{"formula": "SnAsSe3", "case": "sheet, two layers, turned 180°, Se over a deeper Se", "xc": "r²SCAN+D3(BJ)", "near-Fermi-level density of states (DOS, window half-width ≈ 0.2 eV) [states/eV per atom]": 0.511, "binding energy per unit area between the two layers [J m⁻²]": 0.331}
{"formula": "CNbSe2Ta", "case": "free-standing 2D crystal", "xc": "r²SCAN+rVV10", "remark": "doubtful", "near-Fermi-level density of states (DOS, window half-width ≈ 0.2 eV) [states/eV per atom]": 0.226}